{"compound": "F6GaTl", "space_group": "P312, #149", "method": "r2SCAN meta-GGA", "largest principal effective mass of holes [mₑ]": 3.44, "energy separation between the highest and second-highest valence bands at the VBM k-point [eV]": 0.19, "minimum energy separation to the next conduction band for states near the CBM [eV]": 5.00, "smallest separation ΔE_min to the next band for near-edge hole states [eV]": 0.10}